| compound | system | functional | remark | result |
|---|---|---|---|---|
| gaseous P(SiH3)3 | name: tris(silyl)phosphine | r2SCAN-D4//ωB97X-D3(BJ) | not checked against measurements; the ion is at best metastable | adiabatic electron affinity 0.11 eV; anion vertical detachment energy 1.60 eV |
| gaseous SiEt2 | name: diethylsilicon | PBE0-D3(BJ)//ωB97X-D3(BJ) | this method's mean absolute error is over its lab check's limit | adiabatic electron affinity 0.65 eV |
| gaseous Co(CO)2 | name: dicarbonylcobalt | B2GP-PLYP-D3(BJ)//ωB97X-D3(BJ) | not checked against measurements; the double hybrid and the other functionals disagree; spin-contaminated; a ground state's spin is unsure | adiabatic electron affinity -0.46 eV |
| gaseous AlH3(PMe3) | name: trihydrido(trimethylphosphine)aluminium | ωB97M-V//ωB97X-D3(BJ) | not checked against measurements; the ion is at best metastable; a dipole-bound anion wouldn't show in this basis | adiabatic electron affinity (the anion is in loosely held pieces) -0.56 eV |